freestanding Hf₀.₅Zr₀.₅O₂ membrane with (211) faces and 5 cation layers, derived from the antipolar orthorhombic Pbca polymorph, clean film at a biaxial strain of +3%, Hf planes alternating with Zr planes, indexed to a 10.0 × 5.2 × 5.1 Å bulk cell | r2SCAN+rVV10 (remark: the same calculation in HSE06 missed its lab check; it may have no barrier to the lower form; only metastable; the k-mesh can miss a band edge) | bulk-based ionization potential (IP) of the surface with higher E_vac: 6.91 eV | ionization energy from the bulk VBM at the surface with the lower vacuum level: 6.83 eV
free-standing (101) slab of tetragonal (P42/nmc) ZrO₂ with 6 cation layers, (hkl) on the 3.6 × 3.6 × 5.2 Å cell, 2 H₂O taken up per face, 2 La replacing Zr plus 1 O vacancy per 45 Å² in-plane cell, dopants in the mid-film layers | r2SCAN+rVV10 (remark: not checked against measurements; sensitive to the arrangement of H; the k-mesh can miss a band edge) | IE (higher-E_vac face): 6.96 eV | IP (surface with the lower vacuum level): 6.77 eV | electron affinity χ on the side with the higher vacuum level: 2.75 eV | electron affinity χ at the face with the lower vacuum level: 2.56 eV | theoretical energy gap (counting any surface states): 4.21 eV
free-standing (101) slab of tetragonal (P42/nmc) ZrO₂ with 6 cation layers, indexed using lattice parameters 3.6, 3.6 and 5.2 Å, nothing adsorbed, 2 Sc-for-Zr substitution(s) with 1 O vacancy per 45 Å² cell, dopants at the film center | one-shot HSE06 on r2SCAN+rVV10 orbitals and geometries (remark: not checked against measurements; the doped film is only metastable; the k-mesh can miss a band edge) | IE (higher-E_vac face): 7.89 eV | IP (surface with the lower vacuum level): 7.53 eV | electron affinity χ on the side with the higher vacuum level: 2.48 eV | electron affinity χ at the face with the lower vacuum level: 2.12 eV | theoretical energy gap (counting any surface states): 5.41 eV
a free-standing (100) film of 6 cation layers cut from β (C2/m) Ga2O3, indexed on a 12.2 × 3.0 × 5.8 Å cell, 2×1 cell, bare, doped with 2 Mg for Ga and 1 O vacancy per 35 Å² cell, dopants in the middle layers | one-shot HSE06 on r2SCAN+rVV10 orbitals and geometries (remark: not checked against measurements; the k-mesh can miss a band edge) | IE (higher-E_vac face): 8.15 eV | IP (surface with the lower vacuum level): 8.00 eV | electron affinity χ on the side with the higher vacuum level: 4.24 eV | electron affinity χ at the face with the lower vacuum level: 4.09 eV | theoretical energy gap (counting any surface states): 3.92 eV
a free-standing (0001) film of 4 cation layers cut from hexagonal (P-3m1) La2O3, indexed on a 3.9 × 3.9 × 6.1 Å cell, 2×2 cell, with 1 NH3 taken up on each face per 53 Å² cell | one-shot HSE06 on r2SCAN+rVV10 orbitals and geometries (remark: this method missed its lab check; sensitive to the arrangement of H; the k-mesh can miss a band edge) | ionisation energy from the bulk band edge (mean of both faces): 5.29 eV
free-standing (101) slab of tetragonal (P42/nmc) ZrO₂ with 6 cation layers, indexed using lattice parameters 3.6, 3.6 and 5.2 Å, nothing adsorbed, 2 Sm-for-Zr substitution(s) with 1 O vacancy per 45 Å² cell, dopants at the film center | one-shot HSE06 on r2SCAN+rVV10 orbitals and geometries (remark: not checked against measurements; the doped film is only metastable; the k-mesh can miss a band edge; 4f levels left out) | IE (higher-E_vac face): 7.90 eV | IP (surface with the lower vacuum level): 7.85 eV | electron affinity χ on the side with the higher vacuum level: 2.47 eV | electron affinity χ at the face with the lower vacuum level: 2.42 eV | theoretical energy gap (counting any surface states): 5.43 eV
freestanding (0001)-oriented film of wurtzite GaN (P63mc, 7 cation layers thick), 2×2 cell of 35 Å², terminated by 3 OH⁻ (positive face) and 3 H⁺ (negative face), with 1 Ga replaced by Al in the surface cation layer at the positive face | r2SCAN+rVV10 (remark: not checked against measurements; sensitive to the arrangement of H; the k-mesh can miss a band edge) | ionisation energy of the positively polarised face: 5.09 eV | ionisation energy I of the surface with negative bound charge: 4.19 eV | P+ surface electron affinity: 2.83 eV | χ (P⁻ surface): 1.93 eV | theoretical energy gap (counting any surface states): 2.26 eV
a free-standing (11-20) film of 6 cation layers cut from α (corundum, R-3c) Al2O3, indexed on a 4.8 × 4.8 × 13.0 Å cell, with 1 × (O replaced by 2 Cl) on each face per 36 Å² cell | one-shot HSE06 on r2SCAN+rVV10 orbitals and geometries (remark: this method missed its lab check; the k-mesh can miss a band edge) | ionisation energy from the bulk band edge (mean of both faces): 9.15 eV
freestanding HfO₂ membrane with (111) faces and 5 cation layers, derived from the centrosymmetric Pbcn polymorph, Miller indices referred to a 4.9 × 5.7 × 5.2 Å cell, under -3% biaxial strain, clean surfaces | one-shot HSE06 on r2SCAN+rVV10 orbitals and geometries (remark: not checked against measurements; it may have no barrier to the lower form; only metastable; the k-mesh can miss a band edge) | IE (higher-E_vac face): 8.07 eV | IP (surface with the lower vacuum level): 7.33 eV | electron affinity χ on the side with the higher vacuum level: 2.72 eV | electron affinity χ at the face with the lower vacuum level: 1.98 eV | theoretical energy gap (counting any surface states): 5.35 eV
slab model of the orthorhombic Pca21 ZrO₂ (001) surface (free-standing, 3 cation layers), polar axis along c, clean surfaces | HSE06 on r2SCAN+rVV10 geometries (remark: not checked against measurements; it may have no barrier to the lower form; only metastable; the k-mesh can miss a band edge) | ionisation energy of the positively polarised face: 5.56 eV | ionisation energy I of the surface with negative bound charge: 8.01 eV | P+ surface electron affinity: 2.02 eV | χ (P⁻ surface): 4.47 eV | theoretical energy gap (counting any surface states): 3.54 eV
unsupported (111) thin film of fluorite-structured CeO₂ (Fm-3m) with 6 cation layers, 1×2 lateral cell (102 Å²), no adsorbates, 2 substitutional La at Ce sites and 1 V_O, dopants in the subsurface cation layer | r2SCAN+rVV10 (remark: not checked against measurements; the k-mesh can miss a band edge) | E_vac − E_VBM at the surface closest to the dopants: 6.19 eV | ionization potential on the side away from the dopants: 6.62 eV | EA (surface nearest the dopants): 4.23 eV | EA (far face): 4.67 eV | theoretical energy gap (counting any surface states): 1.96 eV
freestanding HfO₂ membrane with (001) faces and 6 cation layers, derived from the antipolar orthorhombic Pbca polymorph, indexed using lattice parameters 10.0, 5.2 and 5.0 Å, nothing adsorbed, 2 La-for-Hf substitution(s) with 1 O vacancy per 52 Å² cell, dopants at the film center | r2SCAN+rVV10 (remark: not checked against measurements; the k-mesh can miss a band edge) | IE (higher-E_vac face): 7.08 eV | IP (surface with the lower vacuum level): 6.99 eV | electron affinity χ on the side with the higher vacuum level: 3.47 eV | electron affinity χ at the face with the lower vacuum level: 3.38 eV | theoretical energy gap (counting any surface states): 3.61 eV
freestanding Ga₂O₃ membrane with (-201) faces and 6 cation layers, taken from the β polymorph (C2/m), 2×1, each face 1 × (O → 2 Cl) per 45 Å² cell, cell for indices 12.2 × 3.0 × 5.8 Å | one-shot HSE06 on r2SCAN+rVV10 orbitals and geometries (remark: this method missed its lab check; the k-mesh can miss a band edge) | ionisation energy from the bulk band edge (mean of both faces): 9.79 eV
a free-standing (001) film of 6 cation layers cut from antipolar orthorhombic (Pbca) ZrO2, indexed on a 10.1 × 5.3 × 5.1 Å cell, bare, doped with 2 Y for Zr and 1 O vacancy per 53 Å² cell, dopants in the middle layers | r2SCAN+rVV10 (remark: not checked against measurements; the doped film is only metastable; the k-mesh can miss a band edge) | IE (higher-E_vac face): 6.96 eV | IP (surface with the lower vacuum level): 6.54 eV | electron affinity χ on the side with the higher vacuum level: 3.10 eV | electron affinity χ at the face with the lower vacuum level: 2.68 eV | theoretical energy gap (counting any surface states): 3.86 eV
slab model of the orthorhombic Pca21 Hf₀.₅Zr₀.₅O₂ (001) surface (free-standing, 6 cation layers), polar axis c, Hf and Zr in alternating planes, 1×2 cell, with 2 OH⁻ on the positive face and 2 H⁺ on the negative face, doped with 1 Zn for Hf and 1 O vacancy per 53 Å² cell, dopants in the middle layers | r2SCAN+rVV10 (remark: not checked against measurements; the doped film is only metastable; sensitive to the arrangement of H; the k-mesh can miss a band edge) | ionisation energy of the positively polarised face: 6.31 eV | ionisation energy I of the surface with negative bound charge: 5.68 eV | P+ surface electron affinity: 2.63 eV | χ (P⁻ surface): 2.00 eV | theoretical energy gap (counting any surface states): 3.68 eV
slab model of the orthorhombic Pca21 HfO₂ (100) surface (free-standing, 6 cation layers), polar axis c, 1×2 cell, bare, doped with 1 Nb for Hf and 1 N for O per 51 Å² cell, dopants in the middle layers | r2SCAN+rVV10 (remark: not checked against measurements; the doped film is only metastable; the k-mesh can miss a band edge) | IE (higher-E_vac face): 7.67 eV | IP (surface with the lower vacuum level): 7.56 eV | electron affinity χ on the side with the higher vacuum level: 4.32 eV | electron affinity χ at the face with the lower vacuum level: 4.20 eV | theoretical energy gap (counting any surface states): 3.36 eV
free-standing (101) slab of tetragonal (P42/nmc) Hf₀.₅Zr₀.₅O₂ with 6 cation layers, indexed on a 3.6 × 3.6 × 5.2 Å cell, Hf and Zr in alternate planes, with 2 H2O taken up on each face, doped with 1 La for Hf and 1 interstitial H per 45 Å² cell, dopants in the outermost cation layer at the face with the higher vacuum level before doping | r2SCAN+rVV10 (remark: not checked against measurements; sensitive to the arrangement of H; the k-mesh can miss a band edge) | surface ionization energy, face with the higher undoped-film vacuum level: 6.29 eV | ionisation energy at the face with the lower vacuum level before doping: 6.90 eV | electron affinity at the face with the higher pre-doping vacuum level: 1.51 eV | electron affinity at the face with the lower vacuum level before doping: 2.11 eV | theoretical energy gap (counting any surface states): 4.79 eV
a free-standing (100) film of 6 cation layers cut from β (C2/m) Ga2O3, indexed on a 12.2 × 3.0 × 5.8 Å cell, 2×1 cell, bare, doped with 2 Zn for Ga and 1 O vacancy per 35 Å² cell, dopants in the outermost cation layer | one-shot HSE06 on r2SCAN+rVV10 orbitals and geometries (remark: not checked against measurements; the k-mesh can miss a band edge) | E_vac − E_VBM at the surface closest to the dopants: 7.78 eV | ionization potential on the side away from the dopants: 8.04 eV | EA (surface nearest the dopants): 3.88 eV | EA (far face): 4.14 eV | theoretical energy gap (counting any surface states): 3.90 eV
free-standing (110) thin film of cubic zinc blende GaN (space group F-43m), 10 cation layers thick, 3 HF adsorbed per side per 57 Å², (2×2) surface unit cell, indices of the 4.5 × 4.5 × 4.5 Å bulk cell | r2SCAN+rVV10 (remark: the same calculation in HSE06 missed its lab check; sensitive to the arrangement of H; the k-mesh can miss a band edge) | ionisation energy from the bulk band edge (mean of both faces): 7.45 eV
6-cation-layer rutile (P42/mnm) SnO₂(110) slab in vacuum, 2×1 in-plane supercell, bare slab, 2 In replacing Sn plus 1 O vacancy in a 43 Å² cell, dopants in the topmost cation layer | r2SCAN+rVV10 (remark: not checked against measurements; the k-mesh can miss a band edge) | E_vac − E_VBM at the surface closest to the dopants: 6.62 eV | ionization potential on the side away from the dopants: 7.45 eV | EA (surface nearest the dopants): 5.60 eV | EA (far face): 6.43 eV | theoretical energy gap (counting any surface states): 1.02 eV
freestanding (0001)-oriented film of wurtzite AlN (P63mc, 7 cation layers thick), 2×2 periodicity with 3 × (OH⁻ on the positive-polarization face + H⁺ on the negative-polarization face), Y_Al doping of 1 per 33 Å² cell in the middle layers | one-shot HSE06 on r2SCAN+rVV10 orbitals and geometries (remark: not checked against measurements; sensitive to the arrangement of H; the k-mesh can miss a band edge) | ionisation energy of the positively polarised face: 6.02 eV | ionisation energy I of the surface with negative bound charge: 4.33 eV | P+ surface electron affinity: 2.50 eV | χ (P⁻ surface): 0.82 eV | theoretical energy gap (counting any surface states): 3.51 eV
free-standing (101) slab of tetragonal (P42/nmc) ZrO₂ with 6 cation layers, indices referred to a 3.6 × 3.6 × 5.2 Å cell, clean surfaces, 2 Lu substituting for Zr and 1 O vacancy per 45 Å² surface cell, dopants in the second cation layer from the surface | one-shot HSE06 on r2SCAN+rVV10 orbitals and geometries (remark: not checked against measurements; the k-mesh can miss a band edge; 4f levels left out) | E_vac − E_VBM at the surface closest to the dopants: 6.93 eV | ionization potential on the side away from the dopants: 7.89 eV | EA (surface nearest the dopants): 1.44 eV | EA (far face): 2.40 eV | theoretical energy gap (counting any surface states): 5.49 eV
slab model of the orthorhombic Pca21 HfO₂ (111) surface (free-standing, 6 cation layers), polarization ∥ c, OH⁻ on +P and H⁺ on −P, 1 of each per 45 Å² cell, with 2 Gd_Hf and 1 O vacancy, dopants placed mid-slab | r2SCAN+rVV10 (remark: not checked against measurements; the doped film is only metastable; sensitive to the arrangement of H; the k-mesh can miss a band edge; 4f levels left out) | ionisation energy of the positively polarised face: 6.53 eV | ionisation energy I of the surface with negative bound charge: 5.93 eV | P+ surface electron affinity: 2.14 eV | χ (P⁻ surface): 1.55 eV | theoretical energy gap (counting any surface states): 4.38 eV
unsupported (100) thin film of fluorite-structured CeO₂ (Fm-3m) with 6 cation layers, biaxial strain ε = +2%, bare surfaces | HSE06 on r2SCAN+rVV10 geometries (remark: this method missed its lab check; the k-mesh can miss a band edge) | ionisation energy from the bulk band edge (mean of both faces): 8.12 eV